With DFT (r2SCAN), we obtain for the B-N pair (interstitial B and interstitial N) in Al (Fm-3m) (108-site supercell) (remark: not checked against measurements; only an order of magnitude, with no vibrational entropy) a base-10 logarithm of the mass-action constant for pair formation at 100 °C (dilute solution, concentrations per host atom) of 4.8 and a base-10 logarithm of the mass-action constant for pair formation at 400 °C (dilute solution, concentrations per host atom) of 3.2.

Calculations on the Ag_Cu + O_i defect complex in cubic copper (No. 225) (108-site supercell) with RPBE on rescaled r2SCAN geometries (remark: not checked against measurements; only an order of magnitude, with no vibrational entropy) yield a base-10 logarithm of the mass-action constant for pair formation at 100 °C (dilute solution, concentrations per host atom) of 2.4 and a base-10 logarithm of the mass-action constant for pair formation at 400 °C (dilute solution, concentrations per host atom) of 1.9.

With DFT (r2SCAN), we obtain for the Ti–Ti solute pair (both atoms on Al lattice sites) in tetragonal copper dialuminide (No. 140) (θ phase structure, 96-site supercell) (remark: not checked against measurements; may not be converged with the k-mesh; only an order of magnitude, with no vibrational entropy) a base-10 logarithm of the mass-action constant for pair formation at 100 °C (dilute solution, concentrations per host atom) of 2.2 and a base-10 logarithm of the mass-action constant for pair formation at 400 °C (dilute solution, concentrations per host atom) of 1.5.

With RPBE on rescaled r2SCAN geometries, we obtain for the Al-Al pair (Al on Mo's site) in Mo (Im-3m) (108-site supercell) (remark: not checked against measurements; may not be converged with the k-mesh; only an order of magnitude, with no vibrational entropy) a base-10 logarithm of the mass-action constant for pair formation at 100 °C (dilute solution, concentrations per host atom) of 1.4 and a base-10 logarithm of the mass-action constant for pair formation at 400 °C (dilute solution, concentrations per host atom) of 1.3.